Simulation summary

Ba₂As in #62, neutral vacancy on the Ba sublattice (10-fold site), cell size N_atoms = 24 | DFT (r2SCAN) | mean radial displacement of the defect's first coordination shell (positive outward): -0.141 Å | largest atomic shift in the host crystal: 0.690 Å
Rh₅NiIn₆ in #10, neutral Ni-on-In antisite defect (next to 6 In, 2 Ni and 6 Rh), cell size N_atoms = 24 | DFT (r2SCAN) | mean radial displacement of the defect's first coordination shell (positive outward): -0.048 Å | largest atomic shift in the host crystal: 0.086 Å
GeSiC in #1, neutral Si-on-Ge antisite defect (site 4 of 4), cell size N_atoms = 48 | DFT (r2SCAN) | mean radial displacement of the defect's first coordination shell (positive outward): -0.071 Å | largest atomic shift in the host crystal: 0.072 Å
W₂MoGe₂Si₄ in #107, neutral W-on-Ge antisite defect (next to 4 Mo, 5 Si and 1 W), cell size N_atoms = 36 | DFT (r2SCAN) | mean radial displacement of the defect's first coordination shell (positive outward): 0.006 Å | largest atomic shift in the host crystal: 0.041 Å
Fe₃PtNi₄ in #139, neutral vacancy on the Fe sublattice (next to 4 Fe and 8 Ni), cell size N_atoms = 32 | DFT (r2SCAN) | mean radial displacement of the defect's first coordination shell (positive outward): -0.019 Å | largest atomic shift in the host crystal: 0.069 Å
K₂BaMnV₂O₈ in #164, neutral vacancy on the O sublattice (2-fold site), cell size N_atoms = 28 | DFT (r2SCAN) | mean radial displacement of the defect's first coordination shell (positive outward): 0.156 Å | largest atomic shift in the host crystal: 0.237 Å
V₄HfTiO₁₀ in #38, neutral vacancy on the O sublattice (next to 2 Ti and 2 V), cell size N_atoms = 48 | hybrid DFT (HSE06) | mean radial displacement of the defect's first coordination shell (positive outward): 0.029 Å | largest atomic shift in the host crystal: 0.068 Å
YLu₂TaO₇ in #63, neutral vacancy on the Y sublattice, cell size N_atoms = 44 | DFT (r2SCAN) | mean radial displacement of the defect's first coordination shell (positive outward): 0.176 Å | largest atomic shift in the host crystal: 0.263 Å